Q: What does r2SCAN+D3(BJ) give for a freestanding sheet of NbMoS2Se2 (Cm, No. 8) (N = 2 layers) (remark: doubtful)?
A: The workfunction is 5.72 eV.

Q: What does GGA-PBEsol give for the (110) surface of NbPtSi (Pnma) (6.6 Å film) (remark: doubtful: this method may have relaxed the cell to another structure than the given one)?
A: The DOS within ~0.2 eV of E_F is 0.737 states/eV per atom.

Q: What does r2SCAN+rVV10 give for Zr6CO2 (10-10) (P-31m, No. 162) (thickness t = 14.6 Å)?
A: The workfunction is 3.18 eV.

Q: What does r²SCAN give for neutral silicon on the nickel site (site 3 of 4) in TaNi9Si2 (P4/mmm, No. 123) (48-atom cell, chemical potentials of the pure elements)?
A: The E_form is 0.60 eV.

Q: What does GGA-PBEsol give for Sc4Ge2N (I4/mmm, No. 139)?
A: The DOS within ~0.4 eV of E_F is 0.638 states/eV per atom.

Task: estimate the GGA-PBEsol result for neutral carbon on the germanium site (site 4 of 4) in SnGe7C2 (I-4m2, No. 119) (supercell size: 50 atoms).
Answer: DOS within ~0.4 eV of E_F 0.257 states/eV per atom

Task: estimate the PET-OMAD-S (machine-learned potential) result for ZrTiAs (I4/mmm).
Answer: G_H 57.70 GPa, Hill-averaged Young's modulus 150.3 GPa, polycrystalline Poisson's ratio ν (Hill average) 0.302, polycrystalline P-wave velocity 5.440 km/s, v_t (polycrystal) 2.896 km/s and Debye temperature from elastic constants 373.1 K

Q: What does HSE06 give for CaBi (110) (P4/mmm, No. 123) (thickness t = 13.1 Å) (remark: doubtful: it includes the strain energy of another functional's geometry)?
A: The surface energy σ is 0.44 J/m2.

Q: What does r²SCAN give for Ba2Au (110) (Fd-3m, No. 227) (thickness t = 11.6 Å)?
A: The surface energy σ is 0.44 J/m2.

Q: What does r²SCAN give for MgTi2Pd4Zn (R-3m)?
A: The length of lattice vector a is 4.407 Å and the lattice parameter c is 21.63 Å.

Q: What does optPBE-vdW give for BaPtTeO6 (11-20) (P312, No. 149) (thickness t = 10.5 Å) (remark: doubtful: the cells may differ in a second way, such as a distortion that only some of them made, so their differences needn't come from the stated change)?
A: The conduction band minimum below the vacuum level is 4.86 eV.

Q: What does r²SCAN give for Ti4Pd4Zn (I4/mmm, No. 139)?
A: The length of lattice vector a is 8.464 Å, the lattice parameter c is 3.836 Å, the D_calc is 8.249 g cm⁻³, the average nearest-neighbor distance ⟨d_NN⟩ is 2.750 Å and the shortest interatomic distance d_min is 2.748 Å.

Q: What does HSE06 give for a film, in (110) orientation, of TaAu2Cu (thickness ≈ 8 Å, Li substituted for the outermost Au)?
A: The DOS within ~0.2 eV of E_F is 0.485 states/eV per atom.

Q: What does r²SCAN give for Pd3Te (110) (I-4, No. 82) (thickness t = 14.4 Å)?
A: The workfunction is 4.56 eV.

Task: estimate the GGA-PBEsol result for the (11-20) surface of BaInGe (P3m1) (4.6 Å film).
Answer: calculated energy gap 0.00 eV

Task: estimate the PET-OMat-S (machine-learned potential) result for MgAgBi (P4/nmm, No. 129).
Answer: elastic stiffness c11 72.95 GPa, elastic stiffness c12 19.10 GPa, elastic stiffness c13 43.71 GPa, elastic stiffness c33 74.22 GPa and elastic stiffness c44 -5.36 GPa

Task: estimate the r2SCAN-L result for W substituting for Mo (next to 4 Mo and 12 Ru) in Ti3Mo3Ru7 (R3m) (1 in 12) (remark: doubtful: it includes the strain energy of another functional's geometry).
Answer: substitutional energy 0.11 eV

Q: What does r²SCAN give for neutral tin on the bismuth site in Sr3PdSn3Bi2 (P31m, No. 157) (27-atom cell, chemical potentials of the pure elements)?
A: The E_form is 0.30 eV.

Task: estimate the r²SCAN result for Mg4Rh5Ge (110) (P4/mmm, No. 123) (thickness t = 4.3 Å).
Answer: calculated energy gap 0.00 eV

Task: estimate the LDA result for Mn3Ni (10-10) (P6_3/mmc, No. 194) (thickness t = 12.8 Å).
Answer: calculated energy gap 0.00 eV

Q: What does r²SCAN give for Pb substituting for Ge (site 1 of 2) in Ge (P43212) (1 in 48)?
A: The substitutional energy is 0.87 eV.

Q: What does GGA-PBEsol give for the (100) surface of LaNiCuSi2 (I-4m2) (8.2 Å film)?
A: The surface energy σ is 1.65 J/m2.

Q: What does rev-vdW-DF2 give for CuIn2Sb2 (001) (P2_1/c, No. 14) (thickness t = 5.6 Å) (remark: doubtful)?
A: The DOS within ~0.2 eV of E_F is 0.290 states/eV per atom.

Task: estimate the HSE12s result for a neutral Ir vacancy (site 1 of 3) in Ir5GaAl4 (P4/mmm) (40-atom cell).
Answer: DOS within ~0.4 eV of E_F 0.154 states/eV per atom

Q: What does optB88-vdW give for a film, in (10-10) orientation, of YRhZn (film thickness ~12 Å, plane indexed on the ordered lattice)?
A: The workfunction is 3.37 eV.

Task: estimate the r2SCAN+rVV10+SOC result for ScPtAgZn (110) (F-43m, No. 216) (thickness t = 6.8 Å).
Answer: surface energy σ 1.45 J/m2

Q: What does HSEsol give for a freestanding sheet of WMoS2Se2 (C2/m, No. 12) (number of layers: 1) (remark: doubtful)?
A: The conduction band minimum below the vacuum level is 3.42 eV.

Q: What does r²SCAN give for FeCo3Ga2 (101) (P4/mmm, No. 123) (thickness t = 8.1 Å)?
A: The average nearest-neighbor distance ⟨d_NN⟩ is 2.436 Å, the slab thickness between the outermost nuclei is 7.122 Å and the shortest interatomic distance d_min is 2.416 Å.

Task: estimate the r2SCAN+D3(BJ) result for MgBe2Zn2S5 (11-20) (R3m, No. 160) (thickness t = 7.3 Å) (remark: doubtful: it includes the strain energy of another functional's geometry).
Answer: surface energy σ 0.62 J/m2

Task: estimate the r²SCAN result for vanadium incorporated on the platinum sublattice (site 1 of 3) in tetragonal Pt3Al (P4/mbm, No. 127) (1-in-24 replacement) (remark: doubtful: the cell's symmetry or starting geometry may have kept it from a lower structure).
Answer: DOS within ~0.4 eV of E_F 0.522 states/eV per atom, spin polarisation in the vicinity of the Fermi level 11.30 %, total spin moment m_s of the cell 0.996 μ_B and highest spin moment of any atom 1.272 μ_B

Q: What does GGA-PBEsol give for a neutral Cu vacancy (site 2 of 2) in MgAgCu2 (I-4m2) (32-atom cell, from the pure elements)?
A: The E_form is 0.66 eV.

Q: What does optB88-vdW give for TiNbW2Al12 (Pmmm)?
A: The DOS within ~0.4 eV of E_F is 0.353 states/eV per atom.